Simulation summary

underdense amorphous InGaZnO$_4$ of density 5.24 g/cm³, O atom (bonded to 2 Ga and 1 Zn; 3.43 Å from the defect) at an O vacancy (charge +2; the missing O was bonded to 2 Ga and 1 Zn; nearest metals Ga at 2.3 Å, Ga at 2.8 Å, Zn at 3.4 Å and In at 4.0 Å) by r2SCAN (remark: such values missed their lab check; a learned potential made the glass) -> quadrupole coupling C_Q of ¹⁷O 3.84 MHz, field-gradient asymmetry η 0.75